First-principles data

gas-phase reaction WH3Cl3 + H2 → WH4Cl2 + HCl by ωB97X-D3(BJ) => bond length r(W–Cl) (reactant 1, reacting bond) 2.26 Å, Mayer bond index for the W-Cl bond that reacts in the first reactant 1.15, W partial charge in the first reactant (Hirshfeld scheme) 0.44 e, length of the reacting H–H bond in the second reactant 0.76 Å, Mayer bond order of the reactive hydrogen–hydrogen bond in reactant 2 1.00
insertion WCl5(g) + GeH2(g) → W(GeH2Cl)Cl4(g) by ωB97X-D3(BJ) => bond length r(W–Cl) (reactant 1, reacting bond) 2.30 Å, Mayer bond index for the W-Cl bond that reacts in the first reactant 1.10, W partial charge in the first reactant (Hirshfeld scheme) 0.51 e